| Crystal | Space group | System | Functional | Result |
|---|---|---|---|---|
| MoTa2CN2 | No. 38 | +2.4% shear strain between [001] and [100] | r2SCAN | near-Fermi-level density of states (DOS, window half-width ≈ 0.2 eV) 0.166 states/eV per atom; energy difference ΔE with respect to the unstrained lattice 3.659 meV per atom; σ_shear 4.272 GPa |
| SiSn | Cm | - | PBEsol | volume 26.6 Å^3/atom |
| ordered Zr0.75Ti0.25Si | No. 6 | -3% uniaxial strain along [010], other dimensions held | PBEsol | near-Fermi-level density of states (DOS, window half-width ≈ 0.2 eV) 0.289 states/eV per atom; energy difference ΔE with respect to the unstrained lattice 13.69 meV per atom; uniaxial stress (tension positive) -8.511 GPa |
| ordered Mg0.25Zn0.75O | No. 156 | -3% uniaxial strain along [0001] | rigid-ion Morse (force field) | energy difference ΔE with respect to the unstrained lattice 2.221 meV per atom; uniaxial stress (tension positive) -1.734 GPa |